First-principles data

Formula & Case & Theory & Remark & Initial-state contribution to the O 1s binding energy shift from the average over O atoms in the defect-free film [eV] & ΔE_B(O 1s, initial state) with respect to the same site in the defect-free cell [eV] \\
\hline
low-density amorphous InGaZnO₄ (5.24 g/cm³) & O atom (bonded to 2 In and 1 Ga; 3.72 Å from the defect) at interstitial H (charge -1; as H on metal; nearest metals In at 1.8 Å, In at 1.9 Å, Zn at 2.6 Å, Ga at 2.8 Å and In at 3.4 Å) & r²SCAN & not checked against measurements; a learned potential made the glass; usually not the lowest form at this charge; includes a lasting rearrangement of the glass; without the cell's charged background, about 0.2 eV higher per unit of positive charge; with the core hole its sign may differ & 0.36 & 0.12 \\